DFT results

With r2SCAN, we obtain for c-Ge (Fd-3m) at a substitutional Mg doping level of 6.8×10²⁰ cm⁻³ (atomic fraction 1.56%) (periodic array of neutral dopants, at the undoped r2SCAN lattice, no spin-orbit coupling, conduction band edge taken at L) (remark: not checked against measurements) a doping-induced shift of the lowest level of the split conduction band edge of 0.049 eV, a Bloch spectral weight of the lowest-lying level of the split CB edge of 72 %, an energy shift on doping of the second-lowest component of the split conduction band minimum of 0.315 eV and a spectral weight (split conduction band edge, 2nd-lowest level) of 12 %.
With r2SCAN, we obtain for vacancy-assisted potassium migration in TaSi2 [P6222] (on Si's site, paired with a vacancy of Si) a Bader charge on K in the most stable configuration of 0.49 e, a K magnetic moment in the lowest-energy configuration of 0 μB, a defect relaxation volume in the ground state of 9.8 Å³, a closest K-Ta contact in the lowest-energy structure of 2.57 Å and a closest K-Si contact in the lowest-energy structure of 2.78 Å.
With HSE06-D3(BJ)//r2SCAN+rVV10, we obtain for the reaction La(SCH3)2* + F* → La vacancy + LaF(SCH3)2(g) at a top La atom (originally bonded to 9 F) on LaF3(0001) facet (1.33 nm² cell) (remark: not checked against measurements) an energy change on desorption of the etch product of 6.72 eV.
Calculations on a zinc vacancy defect (VZn) in zinc blende ZnS (net spin 0 μB at charge 0 and 1 μB at charge -1) with HISS (remark: one charge is never the lowest (negative U); one vibration describes it poorly; such values missed their lab check) yield an effective phonon energy at charge 0, 0/-1 configuration coordinate of 49 meV, a Huang–Rhys factor in charge state -1, starting from the geometry of charge state 0 of 87 and an effective phonon energy at charge -1, 0/-1 configuration coordinate of 30 meV.
With LAK on r2SCAN geometries, we obtain for an O atom (bonded to 3 Ga; 3.26 Å from the defect) at interstitial H (charge -1; as a hydroxyl; nearest metals Ga at 2.4 Å, Ga at 2.5 Å, Ga at 2.8 Å, Ga at 3.0 Å and Ga at 3.0 Å) in amorphous-phase Ga2O3 (remark: such values missed their lab check; a learned potential made the glass; metals trap two of the electrons; includes a lasting rearrangement of the glass) a ¹⁷O quadrupolar coupling constant C_Q of 4.75 MHz.
With r2SCAN+rVV10, we obtain for a top Mn atom (originally bonded to 5 Cl) carrying 1 SMe2 on MnCl2(10-14) (1.58 nm² cell) a Bader partial charge on the manganese atom of 1.40 e, a sum of the Bader charges of the ligands of 0.10 e, a Δz(Mn), outward positive of 0.35 Å, a shortest Mn–surface bond length of 2.46 Å and a residual coordination number of the Mn atom to the surface of 5.
With HSE06 on r2SCAN geometries, we obtain for Be-doped SiGe (F-43m, 6.25% of Ge sites substituted, 1.5×10²¹ cm⁻³) (ordered alloy, periodic array of neutral dopants, at the undoped r2SCAN lattice, no spin-orbit coupling) (remark: not checked against measurements) an E_VBM − EF of the pure host at equal hole concentration with a homogeneous compensating background charge of 0.686 eV.
Calculations on interstitial hydrogen near the interface between amorphous HfO2 and the underlying amorphous In2O3 (0.9 Å into the amorphous In2O3 from interface 1, bonded to 1 O at charge +1, bonded to 1 In at charge -1) with HSE06 (remark: one site in one model) yield a net spin magnetic moment in charge state +1 of 0.00 μB, a minimum bond length at the H atom (H–O bond), charge state +1 of 0.970 Å and an IAO charge of the H atom, charge state +1 of 0.39 e.